DFT results

FrRbK2OI2 in I4mm by DFT-HSE06 -> calculated bandgap 2.37 eV
MgPtPdGa in Pmmm by DFT-PBEsol -> heat of formation -0.74 eV per atom